Calculated properties

compound & symmetry & case & theory & remark & isotropic HFCC of ⁸⁹Y [MHz] & ⁸⁹Y uniaxial hyperfine constant (A∥ − a_iso)/2 [MHz] \\
\hline
cubic Y2O3 & No. 206 & Al–Zr complex (AlY–ZrY), charge 0, spin 1/2, on the Y site with 6 O at a mean 2.28 Å and the Y site with 6 O at a mean 2.28 Å, about C1 symmetry, nucleus: Y with 6 O at 2.26 to 2.34 Å, 3.85 Å from the atom with the most spin & HSE & hardly checked against measurements for such a metal; the orbital term is left out, and may be large; the isotropic part lacks core polarization & -20.2 & -0.98 \\
2H-AlN & - & Y–vacancy complex (YAl–VAl), charge -2, spin 1/2, about Cs symmetry, nucleus: Y with 4 N at 2.17 to 2.26 Å, part of the defect, 4.51 Å from the atom with the most spin & DD-PBE0 on HSE06 geometries & the isotropic part lacks core polarization & 0.40 & -0.40 \\